- Cu self-diffusion along the Σ13 (510)[001] symmetric tilt grain boundary in fcc Cu: PBEsol (remark: the same calculation in r2SCAN missed its lab check) Em^vac along [001] for Cu 0.34 eV, Em^vac along [1-50] for Cu 1.26 eV, Cu SIA migration energy along [001] 0.20 eV